{"compound": "Ni3Os on an amorphous ZrO2 substrate", "method": "DFT-r2SCAN", "remark": "a learned potential made the glass", "Φm,vac (separated metal slab) [eV]": 4.342, "ideal work of separation with unrelaxed surfaces [J/m^2]": 2.042}
{"compound": "interface between CoAl(110) and Pt2Si(112)", "method": "r2SCAN+rVV10", "interfacial distance [Å]": 1.97}
{"compound": "ReO3 contact on c-BN(001)", "method": "r2SCAN with HSE06 band edges", "remark": "this method failed its lab check", "Ec − EF at the interface [eV]": 4.68, "EF − Ev at the interface [eV]": 1.10}
{"compound": "I-42d CuPN2(101) on P4/nmm LaSF(001)", "method": "r2SCAN+rVV10", "W_sep [J/m^2]": 1.11, "minimum interfacial distance [Å]": 2.17, "dipole potential step across the interface [eV]": -0.32}
{"compound": "rhombohedral AlF3(0001)/monoclinic Y2SiO5(11-1)", "method": "r2SCAN+rVV10", "W_sep [J/m^2]": 1.79, "minimum interfacial distance [Å]": 1.74, "dipole potential step across the interface [eV]": 3.14}
{"compound": "Ni(001) on NaF(001) (rock salt structure)", "method": "r2SCAN+rVV10", "remark": "this method failed a lab check: a work of adhesion's change between two substrates", "W_sep [J/m^2]": 0.46, "work of adhesion Wad (at most 2γ_metal) [J/m^2]": 0.46, "contact angle θ [degrees]": 148}
{"compound": "Fm-3m CaTe(100) on Fm-3m CaF2(111)", "method": "r2SCAN+rVV10 with HSE06 band edges", "VBO (CaTe relative to CaF2) [eV]": 5.76, "CBO (CaTe relative to CaF2) [eV]": -1.71}
{"compound": "cubic Dy2O3(110)/cubic MgO(100)", "method": "r2SCAN+rVV10", "W_sep [J/m^2]": 0.97, "minimum interfacial distance [Å]": 2.10, "dipole potential step across the interface [eV]": -0.32}
{"compound": "SiGe3 with an amorphous Y2O3 overlayer", "method": "DFT-r2SCAN", "remark": "a learned potential made the glass; this method failed its lab check", "dielectric film density [g/cm^3]": 4.997, "ion-clamped dielectric constant of the insulator": 3.810}
{"compound": "Pd2As on SiGe(110)", "method": "r2SCAN with HSE06 band edges", "remark": "this method failed its lab check", "Ec − EF at the interface [eV]": 0.81, "EF − Ev at the interface [eV]": 0.23}
{"compound": "crystalline W3HfC4 on an amorphous ZrO2 substrate, with 7 O/nm² at the interface", "method": "DFT-r2SCAN", "remark": "a learned potential made the glass; this method failed its lab check", "effective workfunction Φ_eff [eV]": 4.034}
{"compound": "P6/mmm NdGa2(0001) on R-3c Al2O3(0001)", "method": "r2SCAN+rVV10", "minimum interfacial distance [Å]": 2.67, "dipole potential step across the interface [eV]": 1.45}
{"compound": "In0.0625Ga0.9375Sb/AlSb interface on GaSb(001)", "method": "HSE06 + SOC", "CBO (AlSb relative to In0.0625Ga0.9375Sb) [eV]": 0.491, "VBO (In0.0625Ga0.9375Sb relative to AlSb) [eV]": 0.466, "calculated Eg(In0.0625Ga0.9375Sb) [eV]": 0.499, "calculated Eg(AlSb) [eV]": 1.456}
{"compound": "cubic TmTl(100)/tetragonal Ba3In2O6(001)", "method": "r2SCAN+rVV10 with HSE06 band edges", "remark": "this method failed a lab check: a barrier's change between two metals on one substrate; 4f levels left out", "Ec − EF at the interface [eV]": -0.39, "EF − Ev at the interface [eV]": 2.50}
{"compound": "hexagonal Hf(0001)/cubic Li2Te(111)", "method": "r2SCAN+rVV10 with HSE06 band edges", "remark": "this method failed a lab check: a barrier's change between two metals on one substrate", "Ec − EF at the interface [eV]": 0.59, "EF − Ev at the interface [eV]": 2.33}
{"compound": "In0.25Ga0.75As0.625P0.375/Al0.5625Ga0.4375As0.5625P0.4375 interface on GaAs(001)", "method": "HSE06 + SOC", "CBO (Al0.5625Ga0.4375As0.5625P0.4375 relative to In0.25Ga0.75As0.625P0.375) [eV]": 0.145, "VBO (In0.25Ga0.75As0.625P0.375 relative to Al0.5625Ga0.4375As0.5625P0.4375) [eV]": 0.344, "calculated Eg(In0.25Ga0.75As0.625P0.375) [eV]": 1.380, "calculated Eg(Al0.5625Ga0.4375As0.5625P0.4375) [eV]": 1.868}